Q: What does DFT (r2SCAN) give for Co substituting for Cu at the Σ5 (310)[001] symmetric tilt grain boundary in θ-CuAl2 (1.1 solute atoms per nm²) (remark: not checked against measurements; may include another fault beside the boundary)?
A: The segregation energy from the same sort of site in bulk CuAl2 (negative if bound) (most stable site) is -0.09 eV.